First-principles data

[r²SCAN] orthorhombic LaBaSiO3N (Pnma, #62): ΔEf = -2.88 eV per atom
[r²SCAN] orthorhombic In3CaGeN5 (C222_1, #20): ΔEf = -0.33 eV per atom